Computed values

homogeneous gas-phase ligand metathesis Ir(CH2CHCH2)(CO)3 + SiH3N(CH3)2 → Ir(N(CH3)2)(CO)3 + SiH3CH2CHCH2 by ωB97M-V//ωB97X-D3(BJ) (remark: not checked against measurements; a far lower saddle may exist) -> activation enthalpy at 298 K (from separated reactants, singlet path) 119.2 kJ/mol
gas-phase proton-transfer reaction RhClF5 + HCl → RhCl2F4 + HF by PW6B95-D3(BJ)//ωB97X-D3(BJ) (remark: the same calculation in ωB97M-V missed its lab check on activation energies) -> activation enthalpy at 298 K (from separated reactants, quartet path) -38.9 kJ/mol
bimolecular gas-phase exchange RuHF4 + SiH4 → RuH2F3 + SiH3F by PW6B95-D3(BJ)//ωB97X-D3(BJ) (remark: not checked against measurements) -> activation enthalpy at 298 K (from separated reactants, quartet path) 36.1 kJ/mol
the gas-phase protolysis WF6 + PH3 → W(PH2)F5 + HF by CCSD(T)//ωB97X-D3(BJ) (remark: the same calculation in ωB97M-V missed its lab check on activation energies; its basis overbinds saddles with such heavy atoms, so the barrier is probably too low) -> activation enthalpy at 298 K (from separated reactants, singlet path) 169.5 kJ/mol
the gas-phase abstraction Ru(acac)3 + CH3 → Ru(CH3C(O)CHC(CH2)O)(acac)2 + CH4, acac: acetylacetonate by PW6B95-D3(BJ)//ωB97X-D3(BJ) (remark: the same calculation in ωB97M-V missed its lab check on activation energies) -> activation enthalpy at 298 K (from separated reactants, triplet path) 24.1 kJ/mol
abstraction Sn(CH3)4(g) + H(g) → Sn(CH2)(CH3)3(g) + H2(g) by r2SCAN-D4//ωB97X-D3(BJ) (remark: the same calculation in ωB97M-V missed its lab check on activation energies) -> activation enthalpy at 298 K (from separated reactants, doublet path) 10.5 kJ/mol
gas-phase proton-transfer reaction SiCl2I2 + HI → SiClI3 + HCl by PW6B95-D3(BJ)//ωB97X-D3(BJ) (remark: the same calculation in ωB97M-V missed its lab check on activation energies) -> activation enthalpy at 298 K (from separated reactants, singlet path) 159.3 kJ/mol
gas-phase ligand exchange Rh(C2H4)2(acac) + Si2H6 → RhH(C2H4)2 + CH3C(O)CHC(CH3)OSiH2SiH3, acac: acetylacetonate by PBE0-D3(BJ)//ωB97X-D3(BJ) (remark: not checked against measurements; the saddle lies below the separated products) -> activation enthalpy at 298 K (from separated reactants, singlet path) 78.0 kJ/mol
gas-phase proton-transfer reaction TiCl4 + CH3CH2OH → Ti(CH3CH2O)Cl3 + HCl by PBE0-D3(BJ)//ωB97X-D3(BJ) (remark: the same calculation in ωB97M-V missed its lab check on activation energies) -> activation enthalpy at 298 K (from separated reactants, singlet path) 8.2 kJ/mol
the gas-phase protolysis Nb(CH3)3Cl2 + HCOOH → Nb(HCOO)(CH3)2Cl2 + CH4 by PBE0-D3(BJ)//ωB97X-D3(BJ) (remark: the same calculation in ωB97M-V missed its lab check on activation energies) -> activation enthalpy at 298 K (from separated reactants, singlet path) 7.4 kJ/mol
gas-phase proton-transfer reaction Si(OCH3)4 + N2H4 → Si(NHNH2)(OCH3)3 + CH3OH by r2SCAN-D4//ωB97X-D3(BJ) (remark: the same calculation in ωB97M-V missed its lab check on activation energies) -> activation enthalpy at 298 K (from separated reactants, singlet path) 91.8 kJ/mol
bimolecular gas-phase exchange TaI5 + SiCl4 → TaClI4 + SiCl3I by PBE0-D3(BJ)//ωB97X-D3(BJ) (remark: not checked against measurements) -> activation enthalpy at 298 K (from separated reactants, singlet path) 81.8 kJ/mol